First-principles data

| Crystal | Symmetry | Theory | E_form [eV per atom] |
|---|---|---|---|
| BeHgCuTe3 | Imm2, orthorhombic | DFT (r2SCAN) | -0.2 |